We ran r2SCAN ΔSCF on Y on Hf's site next to Zr on Hf's site in monoclinic HfO2 (space group P21/c) (charge -1, atom: Y with 7 O at 2.17 to 2.35 Å, part of the defect) (remark: such values missed their lab check, which had only other elements) and found that its core-level Y 3d binding-energy shift (relative to Y on Hf's site at charge -1) is 0.03 eV, its initial-state part of the Y 3d shift (relative to Y on Hf's site at charge -1) is 0.04 eV and its final-state (screening) part of the Y 3d shift (relative to Y on Hf's site at charge -1) is -0.01 eV.